First-principles data

Formula & Symmetry & Case & Theory & Energy of formation [eV per atom] \\
\hline
MgxY1−xS (x = 0.233) & Fm-3m & randomly mixed alloy & DFT (r2SCAN) & -2.08 \\
MgxZn1−xSiN2 (x = 0.875) & Pna21 & randomly mixed alloy & DFT (r2SCAN) & -1.32 \\